Calculated properties

Calculations on thermal Ru ALD (precursor: Ru(acac)2(CO)₂, reactant: H₂O, substrate: Ru(101̄1)) (doses: 10 Pa for 2 s then 100 Pa for 10 s, with 5 s purges, acac: acetylacetonate) with a mean-field microkinetic model on RPBE//rev-vdW-DF2 (worse than guessing on published processes) (remark: this model missed its lab check; the precursor already loosens a ligand as it lands; the model has no sink for the precursor's carbon, so any that stays limits growth; no growth of Ru; that may be false, as this functional puts deposition too far uphill) yield a net Ru atom uptake per ALD cycle at 100 °C of 0.00 atoms/nm², a net Ru atom uptake per ALD cycle at 200 °C of 0.00 atoms/nm², a net Ru atom uptake per ALD cycle at 300 °C of 0.0066 atoms/nm² and a net Ru atom uptake per ALD cycle at 400 °C of 0.016 atoms/nm².